Calculated properties

Crystal, Space group, Method, Bulk modulus [GPa]
HfNb3O6, "R-3, No. 148", DFT-r2SCAN, 152
Mn2(TeO3)3, "P212121, No. 19", DFT-r2SCAN, 69
Lu2Bi2Te2O9Cl2, "P1, No. 1", r²SCAN+U, 51
La3AsP2, "P-3m1, No. 164", r²SCAN+rVV10, 76
Ba3SrSn2RuO10, P4/nmm, DFT-r2SCAN, 140
MgCdGe2AsP3, P1, r²SCAN+rVV10, 71
ScPSe, "Pnma, No. 62", DFT-r2SCAN, 83
Tb5ZrN6, "C2/m, No. 12", DFT-r2SCAN, 187
Ba4Sm2Cu5TaO14, "P4/mbm, No. 127", DFT-r2SCAN, 117
SrSn3O7, P-1, DFT-r2SCAN, 157
Cu2NiAl, "P4/mmm, No. 123", DFT-r2SCAN, 169
Ta2MnAl3, "R-3m, No. 166", DFT-r2SCAN, 161
Ac7ZnGa3ThN12, "P-1, No. 2", r²SCAN+rVV10, 126
Hg3CrO5, "P3, No. 143", DFT-r2SCAN, 45
PaVO5, Pnma, DFT-r2SCAN, 33
NaAgMgSnO4, P21/c, r²SCAN+rVV10, 118
Al(NH3)PO4, "P3, No. 143", r²SCAN+D4, 29
Os2TiSi, "Fm-3m, No. 225", r²SCAN+rVV10, 305
Zn16GaZr18N36, "P3m1, No. 156", DFT-r2SCAN, 184
AsSeCl, "P21/c, No. 14", r²SCAN+rVV10, 11
Ni(BF4)F, "I-4, No. 82", r²SCAN+U+rVV10, 30
Sc2Mg2Ru, "I4/mmm, No. 139", r²SCAN+rVV10, 66
La2S3 (lanthanum(III) sulfide), "Pnma, No. 62", DFT-r2SCAN, 74
Mo6Ni3GaN2, "P21, No. 4", DFT-r2SCAN, 278
CrTi4N5, "I4/mmm, No. 139", DFT-r2SCAN, 288
Cs13LiMgGe16, "P21/c, No. 14", DFT-r2SCAN, 14
Rb2Hf3Te7, P63/m, r²SCAN+rVV10, 24
Ni3InN, Pm-3m, DFT-r2SCAN, 203
ZnMn12Al7Si11O44(AsO4), "P1, No. 1", r²SCAN+U, 171
FeGe3, "P-1, No. 2", DFT-r2SCAN, 79
MgCd2BeTe4, I-4, DFT-PBEsol, 44
Mg3Hg2Be5F20, "I41/a, No. 88", DFT-r2SCAN, 98